First-principles data

Calculations on Pb5Ir3O14 [R-3m] with r2SCAN yield a density of 10.62 g/cm³, an energy above competing phases of 20 meV/atom, a cohesive energy of 4.48 eV/atom and a states at Fermi level of 0.23 per eV per atom.
Calculations on Ca5Y4Ge10 [Pm, no. 6] with r2SCAN yield a density of 4.79 g/cm³, an energy above competing phases of 21 meV/atom, a cohesive energy of 4.26 eV/atom and a states at Fermi level of 0.32 per eV per atom.
With r2SCAN, we obtain for LiY4ZnSi2 [I4/mcm, no. 140] a density of 4.25 g/cm³, a cohesive energy of 4.17 eV/atom and a states at Fermi level of 0.775 per eV per atom.
With r2SCAN, we obtain for Zn2MoO4 [P4122, no. 91] a density of 6.37 g/cm³, an energy above competing phases of 104 meV/atom and a cohesive energy of 4.60 eV/atom.
Calculations on Ta2ReP [I-42m, no. 121] with r2SCAN+rVV10 yield a density of 15.87 g/cm³, an energy above competing phases of 266 meV/atom, a cohesive energy of 7.57 eV/atom and a states at Fermi level of 0.48 per eV per atom.
With r2SCAN, we obtain for Nb2Ni3Si [P4332, no. 212] a density of 8.36 g/cm³, an energy above competing phases of 15 meV/atom, a cohesive energy of 5.74 eV/atom and a states at Fermi level of 0.63 per eV per atom.
Calculations on Li4SrCu3F12 [Im-3, no. 204] with r2SCAN yield a density of 4.36 g/cm³, an energy above competing phases of -14 meV/atom and a cohesive energy of 4.27 eV/atom.
With r2SCAN+rVV10, we obtain for Zn3BeTe4 [Pmn21] a density of 5.59 g/cm³, an energy above competing phases of 10 meV/atom and a cohesive energy of 2.87 eV/atom.
Calculations on Cu2WTe4 [I-42m] with r2SCAN yield a density of 6.65 g/cm³, an energy above competing phases of 12 meV/atom and a cohesive energy of 3.64 eV/atom.
Calculations on Ba2Sc2O5 [Pc, no. 7] with r2SCAN yield a density of 5.09 g/cm³, an energy above competing phases of 47 meV/atom and a cohesive energy of 6.32 eV/atom.
With r2SCAN, we obtain for KCu4Se3 [P4/mmm, no. 123] a density of 5.67 g/cm³, an energy above competing phases of 12 meV/atom, a cohesive energy of 3.46 eV/atom and a states at Fermi level of 0.37 per eV per atom.
With r2SCAN+D4, we obtain for LiH2AsO4 [Pna21, no. 33] a density of 2.77 g/cm³ and an energy above competing phases of 18 meV/atom.
Calculations on LiNd3CuHf(SO4)4(TeO3)4 [P1] with r2SCAN+U yield a density of 5.11 g/cm³.
With r2SCAN, we obtain for BaBi4Ti4O15 [Cc] a density of 7.41 g/cm³, an energy above competing phases of 13 meV/atom and a cohesive energy of 5.53 eV/atom. Experiment gives BaBi4Ti4O15 (bismuth layer structure) a density of 7.473 g/cm³ (theoretical (X-ray) density).
With PBEsol, we obtain for AlB2 [P6/mmm] a density of 3.18 g/cm³, an energy above competing phases of 2 meV/atom and a states at Fermi level of 0.12 per eV per atom. Measurements on it find a density of 3.19 g/cm³ (hexagonal, X-ray).
With r2SCAN+rVV10, we obtain for Sr3TeS2 [C2/m, no. 12] a density of 4.15 g/cm³, an energy above competing phases of 46 meV/atom and a cohesive energy of 4.71 eV/atom.
With r2SCAN, we obtain for SrCaInTaO6 [Pc] a density of 6.65 g/cm³, an energy above competing phases of 9 meV/atom and a cohesive energy of 6.10 eV/atom.
Calculations on LiAgRe2O8 [I-4, no. 82] with r2SCAN yield a density of 6.41 g/cm³, an energy above competing phases of 41 meV/atom and a cohesive energy of 5.19 eV/atom.
With r2SCAN+rVV10, we obtain for Cs2LiSbCl6 [Fm-3m, no. 225] a density of 3.57 g/cm³, an energy above competing phases of -3 meV/atom and a cohesive energy of 3.23 eV/atom.
With r2SCAN, we obtain for Fe2Co2BAs2 [I4/m, no. 87] a density of 7.80 g/cm³, a cohesive energy of 4.44 eV/atom and a states at Fermi level of 0.616 per eV per atom.
With r2SCAN, we obtain for CaY4Cu4Zn [P4/m, no. 83] a density of 5.55 g/cm³, an energy above competing phases of 30 meV/atom, a cohesive energy of 3.78 eV/atom and a states at Fermi level of 0.64 per eV per atom.
Calculations on Ru7Nb9O32 [Fmm2] with r2SCAN yield a density of 6.32 g/cm³, an energy above competing phases of 31 meV/atom, a cohesive energy of 6.24 eV/atom and a states at Fermi level of 0.15 per eV per atom.
With r2SCAN, we obtain for Na5Nd4Au(BO3)6 [Cm, no. 8] a density of 4.98 g/cm³ and an energy above competing phases of 28 meV/atom.
With r2SCAN, we obtain for MgAl2SiN4 [Pc, no. 7] a density of 3.21 g/cm³, an energy above competing phases of 27 meV/atom and a cohesive energy of 5.56 eV/atom.